formula, system, theory, remark, result
clean diamond(100) in the symmetric-dimer (2×1) structure, "Si atom (in Cl3Si; bonded to 3 Cl, and to C of the surface) of reacted SiCl4 (split into Cl3Si (on C) and Cl (on C)), 0.99 nm⁻² coverage", r²SCAN+rVV10, other products may be lower, shortest bond length Si-Cl 2.03 Å; longest bond length Si-Cl 2.04 Å; bond length Si-C (to the surface) 1.95 Å; height above the adsorbate-free surface's top heavy atom 2.0 Å
"Si0.5Ge0.5(100)-(2×1), with one H on each dimer atom", "Si atom (in Cl5Si2; bonded to 2 Cl and Si, and to Si of the surface) of the adsorbed product of the step Si-H* + Si2Cl6 → Si-Si(SiCl3)Cl2* + HCl (SiCl3 = trichlorosilyl), coverage 0.82 per nm²", r²SCAN+rVV10, one random arrangement of the alloy; the product may have lower forms, shortest bond length Si-Cl 2.06 Å; longest bond length Si-Cl 2.07 Å; bond length Si-Si 2.33 Å; bond length Si-Si (to the surface) 2.34 Å; height above the adsorbate-free surface's top heavy atom 2.0 Å